Computed values

* Y3Ir2Zn (P4/mmm): r2SCAN (remark: doubtful: the k-mesh, or the interpolation on it, may be too coarse) phonon-limited basal-plane resistivity at 300 K 13.00 μΩ-cm, phonon-limited resistivity along the c axis at 300 K 28.19 μΩ-cm
* ZrPtPdZn intermetallic (I-4m2): PBEsol (remark: doubtful) phonon-limited basal-plane resistivity at 300 K 36.81 μΩ-cm, phonon-limited resistivity along the c axis at 300 K 113.2 μΩ-cm, electron-phonon coupling constant λ 0.232, mean free path of electrons at 300 K 12.45 nm
* B4N3As (P3m1), +2.4% biaxial strain in the (0001) plane, other dimensions held: PBEsol phonon-limited basal-plane resistivity at 300 K 53.63 μΩ-cm, phonon-limited resistivity along the c axis at 300 K 186.6 μΩ-cm, electron-phonon coupling constant λ 0.797, mean free path of electrons at 300 K 3.454 nm
* BaMgAg intermetallic (I4/mmm): r2SCAN phonon-limited basal-plane resistivity at 300 K 25.31 μΩ-cm, phonon-limited resistivity along the c axis at 300 K 109.1 μΩ-cm, electron-phonon coupling constant λ 0.593, mean free path of electrons at 300 K 6.309 nm
* Al (Fm-3m), -3.6% uniaxial strain along [111]: r2SCAN (remark: doubtful: the cell may not be fully relaxed) phonon-limited basal-plane resistivity at 300 K 1.851 μΩ-cm, phonon-limited resistivity along the c axis at 300 K 2.018 μΩ-cm, electron-phonon coupling constant λ 0.341, mean free path of electrons at 300 K 30.24 nm; vs measured: unstrained Al (Fm-3m): resistivity 2.67 μΩ cm (bulk), electron–phonon coupling constant 0.38 (by McMillan's formula); unstrained Al (fcc, Fm-3m): resistivity 2.65 μΩ cm (300 K)
* HfAg2 intermetallic (P6/mmm): r2SCAN phonon-limited basal-plane resistivity at 300 K 25.22 μΩ-cm, phonon-limited resistivity along the c axis at 300 K 14.40 μΩ-cm, electron-phonon coupling constant λ 0.480, mean free path of electrons at 300 K 6.233 nm
* Zr2NS (P63/mmc), on the lattice of Zr2CS: PBEsol phonon-limited basal-plane resistivity at 300 K 18.84 μΩ-cm, phonon-limited resistivity along the c axis at 300 K 43.40 μΩ-cm, electron-phonon coupling constant λ 0.554, mean free path of electrons at 300 K 5.377 nm
* Mo2RhC (molybdenum rhodium carbide) (P63/mmc): r2SCAN phonon-limited basal-plane resistivity at 300 K 27.78 μΩ-cm, phonon-limited resistivity along the c axis at 300 K 23.82 μΩ-cm, electron-phonon coupling constant λ 0.780, mean free path of electrons at 300 K 2.937 nm
* NbPtSi (niobium platinum silicide) (P4/nmm): r2SCAN phonon-limited basal-plane resistivity at 300 K 54.53 μΩ-cm, phonon-limited resistivity along the c axis at 300 K 20.78 μΩ-cm, electron-phonon coupling constant λ 0.539, mean free path of electrons at 300 K 4.623 nm
* Y4ZnGa3 (P4/mmm): r2SCAN phonon-limited basal-plane resistivity at 300 K 30.70 μΩ-cm, phonon-limited resistivity along the c axis at 300 K 28.59 μΩ-cm, electron-phonon coupling constant λ 0.273, mean free path of electrons at 300 K 8.156 nm
* Mo2N (molybdenum nitride) (P-31m), on the lattice of Nb2N: PBEsol phonon-limited basal-plane resistivity at 300 K 63.52 μΩ-cm, phonon-limited resistivity along the c axis at 300 K 68.54 μΩ-cm, electron-phonon coupling constant λ 1.034, mean free path of electrons at 300 K 1.871 nm
* Zr4B2TeSe (P-6m2): r2SCAN phonon-limited basal-plane resistivity at 300 K 30.03 μΩ-cm, phonon-limited resistivity along the c axis at 300 K 127.5 μΩ-cm, electron-phonon coupling constant λ 0.474, mean free path of electrons at 300 K 4.229 nm